Computed values

formula & case & functional & remark & N-C distance in the transition state (breaking bond) [Å] & magnitude of the transition state's imaginary frequency (rigid slab) [cm-1] & net Bader charge on the adsorbate in the transition state [e] & zero-point correction to the forward barrier [eV] \\
\hline
scission of surface-bound CH$_3$N(C)CH$_2$CN(CH)CH$_3$ into surface-bound CH$_3$N(C)CH$_2$CNCH$_3$ and CH on Co(0001) & - & rev-vdW-DF2 & - & 1.84 & 469 & -1.11 & -0.06 \\
reaction Me-amd* → CH3CNCH3* + CH3N* on Sc/Si-terminated ScSi(010) (axes c < a < b) & Me-amd: N,N'-dimethylacetamidinate & rev-vdW-DF2 & the surface itself rearranges; the barrier may be too low, as DFT didn't follow the whole path & 2.12 & 157 & -1.80 & -0.14 \\
adsorbed CH$_3$C(CH$_3$)NCCH$_2$ splitting into adsorbed CH$_3$CCH$_3$ and CH$_2$CN on the η2-CuAl(001) slab (Al/Cu-terminated, axes b < c < a) & - & rev-vdW-DF2 & - & 2.05 & 347 & -1.55 & -0.13 \\